Formula; Space group; System; measured; Theory; Remark; Magnetic moment [μB/atom]
NdN; Fm-3m; -; saturation moment per atom = 1.55 μB (NaCl type, 0 K); HSE06; -; 1.50
RuCoNi2; R-3m; (10-10) surface, 6.6 Å film; -; optPBE-vdW; -; 0.69
trigonal AgMnSe2(10-10) slab; #164; d_slab = 9.8 Å; -; PBEsol; -; 1.00
tetragonal Ni4Cu; #87; -; -; HSE12s; doubtful: the cells may be in different spin or electronic states, so their differences needn't come from the stated change; 0.76
α-Gd2S3(001) slab; -; d_slab = 22.6 Å; -; PBEsol; -; 2.80
Sc4FeCo3; -; (100)-oriented slab, around 9 Å thick, {110} surface in the parent cubic setting, substitutional Ir on the outermost Co sites; -; PBEsol; -; 0.16
rhombohedral Fe3Ga2(11-20) slab; #166; d_slab = 6.1 Å; -; PBEsol; -; 1.37
FeCo6Ni2; -; (001) film, about 10 Å thick (on the ordered crystal's own axes), with Mn for the outermost Co; -; PBEsol; -; 1.89
rhombohedral FeCo3(11-20) slab; #166; d_slab = 7.4 Å; -; HSE06; -; 2.22
VNbO4; I41/a; (001) surface, 7.6 Å film; -; r²SCAN+D3(BJ)-ATM; -; 0.33
cubic Ga3FeN4; #215; -; -; AM05; not the ground state; 0.62
triclinic Cd2CuP2O8; #2; -; -; PBEsol; -; 0.08
monoclinic BaUTe4; #12; -; -; PBEsol+SOC; doubtful; 0.28
orthorhombic MnPt2Zn8(010) slab; #71; d_slab = 3.5 Å; -; HSE06; not the ground state; 0.42
tetragonal Y2FeAl2Ga4; #139; -; -; PBEsol+SOC; -; 0.16
tetragonal Mn4Fe2PtNi3; #99; -; -; HISS; doubtful: the run may have ended in a false, metastable or unconverged electronic or spin state; 2.11
cubic Mn5Ge3; #229; -; Mn5Ge3 (hexagonal Mn5Si3 (D8_8) type, P63/mcm): saturation moment per atom = 1.56 μB (earlier measurement); rVV10; -; 0.63
tetragonal BaMnPF; #129; -; -; PBEsol; -; 0.33
Nb3WCo2; P4/mmm; -; -; r²SCAN+rVV10; -; 0.55
tetragonal YZrCo2(110) slab; #123; d_slab = 6.8 Å; -; r2SCAN; doubtful; 0.32
orthorhombic Rb2AgVSe4(100) slab; #70; d_slab = 5.9 Å; -; HISS; -; 0.12
monoclinic HfTiVS4Te2; #8; -; -; r²SCAN+D3(BJ); -; 0.22
Fe5Ni; -; (010)-oriented slab, around 15 Å thick, {110} surface in the parent cubic setting, substitutional Cr on the outermost Fe sites; -; PBEsol; doubtful; 0.20
U2N3; P-3m1; -; -; PBEsol+SOC; -; 0.49
rhombohedral Fe2Co2Ge(0001) slab; #166; d_slab = 12.4 Å; -; PBEsol; -; 1.51
galaxite (MnAl2O4); -; -; -; HSE06; not the ground state; 0.71
MnNi3Ga; -; (110)-oriented slab, thickness ≈ 8 Å, indices referred to the ordered cell, Pd substituted for the outermost Ni; -; HISS; -; 1.13
MnFe2Ni3; P4/mmm; (101) surface, 4.8 Å film; -; PBEsol; -; 1.86
orthorhombic Co3Si(001) slab; #63; d_slab = 10.9 Å; -; HSE06; doubtful: the cells may be in different spin or electronic states, so their differences needn't come from the stated change; 1.22
monoclinic MnCO3(001) slab; #13; d_slab = 11.6 Å; -; HSE06; not the ground state; 1.00
hexagonal UHg2(11-20) slab; #191; d_slab = 10.1 Å; -; HSE06; -; 1.09
tetragonal Pt4NiAg(110) slab; #123; d_slab = 3.9 Å; -; PBEsol; -; 0.21